Formula	Space group	Method	Remark	Result
CdCoO2	P4/mmm, #123	rev-vdW-DF2	-	density 7.406 g/cm³; mean distance to the nearest neighbour 2.039 Å; lattice constant a 3.789 Å; lattice constant c 3.176 Å; mean distance from the Co site to its 4 nearest neighbours 1.894 Å
TaGe	F-43m	DFT (PBEsol)	doubtful: the cell is unstable against strain in DFT	elastic constant C11 105.3 GPa; elastic constant C12 94.26 GPa; elastic constant C44 -14.57 GPa
ordered Ga0.5Al0.5Sb	P-4m2, #115	DFT (r2SCAN)	-	volume 29 Å³ per atom
GeSi7	P-4m2	GFN1-xTB (tight binding)	-	elastic constant C33 125.7 GPa; elastic constant C44 54.89 GPa; Poisson's ratio (Hill average) 0.272; Vickers hardness (empirical estimate) 6.748 GPa; longitudinal speed of sound in a polycrystal 7.537 km/s; transverse speed of sound in a polycrystal 4.217 km/s